Within r²SCAN, a Zr3O3N2(110) slab (space group Cm) is found to have an E_surf of 1.14 J m⁻².
a ScZrFe4(100) slab (space group F-43m) was studied in r²SCAN, where its E_surf equals 2.34 J m⁻².
a PbMg8Si7F48(0001) slab (space group R-3) was studied in r²SCAN (remark: may be polar), where its E_surf equals 1.12 J m⁻².
The (021) surface of In4Sn3Ta3S20 (space group P1) was studied in r²SCAN (remark: perhaps lowered by a distortion), where its E_surf equals 0.13 J m⁻².
The (110) surface of Cd3Al2Sn3As8 (space group P-42m) was studied in r²SCAN+rVV10, where its E_surf equals 0.86 J m⁻².
a Ca5Ge3O11(101) slab (space group C2/m) was studied in r²SCAN, where its E_surf equals 0.89 J m⁻².
a NaAlSi2C3(110) slab (space group P42/mmc) was studied in r²SCAN, where its E_surf equals 1.06 J m⁻².
Within r²SCAN, a SrCu2Si2(102) slab (space group I4/mmm) is found to have an E_surf of 1.07 J m⁻².
a MoPt2-type WPt2(110) slab was studied in GGA-PBEsol, where its E_surf equals 2.39 J m⁻².
a Bi2O3(211) slab (space group Fd-3m) was studied in r²SCAN+rVV10, where its E_surf equals 0.36 J m⁻².
The (01-12) surface of Cs3Cu3Sb2O8 (space group R-3m) was studied in r²SCAN, where its E_surf equals 0.32 J m⁻².
Within r²SCAN, a Heusler Pd2MnSb(111) slab is found to have an E_surf of 1.06 J m⁻².
Within r²SCAN, an InAlAs2(320) slab (space group Pna21) is found to have an E_surf of 0.64 J m⁻².
Within GGA-PBEsol, a B2 TiRe(210) slab is found to have an E_surf of 3.21 J m⁻².
a Mg2SnGeP4(100) slab (space group Pc) was studied in r²SCAN+rVV10, where its E_surf equals 0.82 J m⁻².
The (010) surface of Ag3As2O7 (space group P21/c) was studied in r²SCAN, where its E_surf equals 0.29 J m⁻².
Within r²SCAN+rVV10, a Zn4GeTe5(110) slab (space group Imm2) is found to have an E_surf of 0.45 J m⁻².
Within r²SCAN, the (2-1-12) surface of BiGeTaO6 (space group P312) is found to have an E_surf of 0.81 J m⁻².
a MoSi(110) slab (space group P4/nmm) was studied in r²SCAN, where its E_surf equals 2.21 J m⁻².
Within r²SCAN, a Bi2Ge2O7(100) slab (space group Fd-3m) is found to have an E_surf of 0.83 J m⁻².
Within r²SCAN, the (111) surface of VMnCo2 (space group Fm-3m) is found to have an E_surf of 2.96 J m⁻².
Within r²SCAN, the (010) surface plane of LuYO2(O2) (space group Cm) is found to have an E_surf of 1.53 J m⁻².
Within r²SCAN, a ZrAl2Ge(101) slab (space group Pmma) is found to have an E_surf of 1.20 J m⁻².
Within r²SCAN, the (21-31) surface of Sr3Ga3Ge2SbO14 (space group P321) is found to have an E_surf of 1.25 J m⁻².
a SrIrTlH6(111) slab (space group F-43m) was studied in r²SCAN, where its E_surf equals 0.28 J m⁻².
a PbHfO3(0001) slab (space group R-3) was studied in r²SCAN, where its E_surf equals 0.04 J m⁻².
an orthorhombic LaRhO3(111) slab was studied in r²SCAN (remark: may be polar), where its E_surf equals 1.71 J m⁻².
Within r²SCAN+rVV10, the (110) surface of Sr4GeTe2 (space group Cc) (remark: may be polar) is found to have an E_surf of 0.66 J m⁻².
Within r²SCAN, a Fe3Al3Si2(10-1) slab (space group P1) is found to have an E_surf of 1.78 J m⁻².
Within r²SCAN, a GeTa2O6(100) slab (space group Cc) is found to have an E_surf of 0.53 J m⁻².
Within r²SCAN+rVV10, a NbTe2I2(001) slab (space group C2/m) is found to have an E_surf of 0.13 J m⁻².
Within r²SCAN, an Y7Ga16Sb(100) slab (space group Amm2) is found to have an E_surf of 1.08 J m⁻².